| crystal | space group | case | method | density of states N(E) averaged over approximately EF ± 0.4 eV [states/eV per atom] |
|---|---|---|---|---|
| Ge2SbInTe5 | P3m1, trigonal | (0001)-plane biaxial strain: -1.2% | DFT (PBEsol) | 0.277 |
| Ti3HfSi8 | Amm2, orthorhombic | under biaxial strain of -3% in the (100) plane, other dimensions fixed | DFT-LDA | 0.253 |
| Co6ZrGe3Si3 | P-6m2, hexagonal | 1.5 GPa | optB88-vdW | 0.652 |
| NiCoGe4 | P4/nmm, tetragonal | in the unit cell of CoNiSi4 | WC | 0.264 |